| compound | method | log10 of the forward rate constant in s⁻¹ (200 °C) | log10 of the forward rate constant in s⁻¹ (300 °C) | log10 of the forward rate constant in s⁻¹ (400 °C) | log10 of the backward rate constant in s⁻¹ (300 °C, per site at unit coverages) |
|---|---|---|---|---|---|
| CH3CH2CH2(ads) → CH3CH2CH(ads) + H(ads) on the Mo(110) surface | harmonic transition-state theory on RPBE//rev-vdW-DF2 | 7.4 | 8.4 | 9.1 | 4.4 |